We ran r²SCAN on an O atom (bonded to 2 Ga and 1 Zn; 3.65 Å from the defect) at interstitial H (charge -1; as H on metal; nearest metals Zn at 1.6 Å, Zn at 1.8 Å, Ga at 2.8 Å, Zn at 2.9 Å and Zn at 2.9 Å) in Ga-Zn-O in the amorphous phase (Ga:Zn at. ratio 1:1) (remark: such values missed their lab check; a learned potential made the glass; usually not the lowest form at this charge) and found that its ¹⁷O quadrupolar coupling constant C_Q is 5.79 MHz and its asymmetry η_Q of the quadrupole coupling tensor is 0.55.
When an O atom (bonded to 4 In; 3.24 Å from the defect) at an O vacancy (charge 0; the missing O was bonded to 3 In; nearest metals In at 1.6 Å, In at 1.9 Å, In at 2.3 Å, In at 3.3 Å and In at 3.5 Å) in In-Ga-O in the amorphous phase (In:Ga at. ratio 2:1) is calculated with LAK on r2SCAN geometries (remark: such values missed their lab check; a learned potential made the glass), the ¹⁷O quadrupolar coupling constant C_Q is 1.59 MHz.
When an O atom (bonded to 3 Ga; 3.52 Å from the defect) at an O vacancy holding one H (charge -1; as H on metal; the missing O was bonded to 2 Ga and 2 Zn; nearest metals Zn at 1.6 Å, Ga at 1.8 Å, Ga at 2.1 Å, Zn at 2.2 Å and Ga at 3.2 Å) in Ga-Zn-O in the amorphous phase (Ga:Zn at. ratio 5:1) is calculated with HSE06 on r2SCAN geometries (remark: such values missed their lab check; a learned potential made the glass; metals trap two of the electrons), the ¹⁷O quadrupolar coupling constant C_Q is 5.75 MHz.
When an O atom (bonded to 2 In and 2 Zn; 2.19 Å from the defect) at interstitial H (charge -1; as a hydroxyl; nearest metals Zn at 2.5 Å, Zn at 2.6 Å, Zn at 2.6 Å, In at 2.7 Å and In at 2.8 Å) in In-Zn-O in the amorphous phase (In:Zn at. ratio 2:1) is calculated with HSE06 on r2SCAN geometries (remark: such values missed their lab check; a learned potential made the glass; it may ionize in a larger cell; metals trap two of the electrons, and in HSE06 such forms are almost never as stable as charge +1; the sign means little, as η is near 1), the ¹⁷O quadrupolar coupling constant C_Q is -3.22 MHz.
When an O atom (bonded to 1 In, 1 Ga and 2 Zn at 1.87 to 2.21 Å) in amorphous 2:1:3 indium-gallium-zinc oxide (quenched, defect-free, sample ID 4) is calculated with HSE06 on r2SCAN geometries (remark: such values missed their lab check; a learned potential made the glass), the ¹⁷O quadrupolar coupling constant C_Q is -2.37 MHz.
When an O atom (bonded to 1 In and 2 Ga at 1.85 to 2.10 Å) (the lower in coupling of 2 such) in amorphous In-Ga oxide (In:Ga = 1:2) (defect-free, quenched sample 7) is calculated with r²SCAN (remark: such values missed their lab check; a learned potential made the glass), the ¹⁷O quadrupolar coupling constant C_Q is 5.15 MHz and the asymmetry η_Q of the quadrupole coupling tensor is 0.19.
We ran LAK on r2SCAN geometries on an O atom (bonded to 2 Ga and 1 Zn; to 1 Ga and 2 Zn without the defect; 3.90 Å from the defect) at an O vacancy (charge +2; the missing O was bonded to 1 Ga and 2 Zn; nearest metals Zn at 1.9 Å, Ga at 2.2 Å, Zn at 2.6 Å, Ga at 3.2 Å and Ga at 3.9 Å) in Ga-Zn-O in the amorphous phase (Ga:Zn at. ratio 1:2) (remark: such values missed their lab check; a learned potential made the glass; includes a lasting rearrangement of the glass) and found that its ¹⁷O quadrupolar coupling constant C_Q is 2.49 MHz.
We ran HSE06 on r2SCAN geometries on an O atom (bonded to 3 In; 2.78 Å from the defect) at interstitial H (charge -1; as a hydroxyl; nearest metals Ga at 2.5 Å, In at 2.6 Å, In at 2.6 Å, Ga at 2.6 Å and In at 3.1 Å) in amorphous 3:1:1 indium-gallium-zinc oxide (remark: such values missed their lab check; a learned potential made the glass; metals trap two of the electrons, and in HSE06 such forms are almost never as stable as charge +1) and found that its ¹⁷O quadrupolar coupling constant C_Q is 3.99 MHz.
When an O atom (neighbours Ga at 1.81 Å (which has 4 O), Zn at 2.00 Å (4 O), In at 2.08 Å (5 O); 2.46 Å from the defect) at an O vacancy (charge +2; the missing O was bonded to 1 In, 1 Ga and 1 Zn; nearest metals In at 2.2 Å, Ga at 2.5 Å, Zn at 2.7 Å, Zn at 2.7 Å and In at 3.5 Å) in amorphous 3:2:1 indium-gallium-zinc oxide is calculated with r²SCAN (remark: such values missed their lab check; a learned potential made the glass), the ¹⁷O quadrupolar coupling constant C_Q is 5.17 MHz and the asymmetry η_Q of the quadrupole coupling tensor is 0.29.
When an O atom (bonded to 3 Ga and 1 Zn; 3.91 Å from the defect) at an O vacancy (charge +2; the missing O was bonded to 1 In and 3 Ga; nearest metals Ga at 2.1 Å, Ga at 2.2 Å, Ga at 2.3 Å, In at 2.5 Å and Ga at 3.1 Å) in amorphous 1:4:1 indium-gallium-zinc oxide is calculated with HSE06 on r2SCAN geometries (remark: such values missed their lab check; a learned potential made the glass; includes a lasting rearrangement of the glass), the ¹⁷O quadrupolar coupling constant C_Q is 2.17 MHz.
We ran HSE06 on r2SCAN geometries on an O atom (bonded to 3 In and 2 Zn; to 3 In and 1 Zn without the defect; 3.66 Å from the defect) at interstitial H (charge +1; as a hydroxyl; nearest metals Zn at 2.5 Å, Zn at 2.5 Å, Zn at 2.5 Å, In at 2.7 Å and In at 2.8 Å) in amorphous In-Zn oxide (In:Zn = 1:1) (remark: such values missed their lab check; a learned potential made the glass; includes a lasting rearrangement of the glass) and found that its ¹⁷O quadrupolar coupling constant C_Q is 2.65 MHz.
We ran HSE06 on r2SCAN geometries on an O atom (bonded to 1 In and 2 Zn at 1.93 to 2.09 Å) in In-Zn-O in the amorphous phase (In:Zn at. ratio 1:3) (quenched, defect-free, sample ID 7) (remark: such values missed their lab check; a learned potential made the glass) and found that its ¹⁷O quadrupolar coupling constant C_Q is -3.57 MHz.